WMoRhAl5 (P4/mmm), Cd substituting for Al (next to 6 Al, 2 Mo, 2 Rh and 2 W), 1 in 20 / HISS+SOC / DOS within ~0.4 eV of E<sub>F</sub> 0.459 states/eV per atom
Pd2CuAl3 (P4/mmm) / PET-MAD-S 1.6 (machine-learned potential) / E<sub>form</sub> -0.67 eV/atom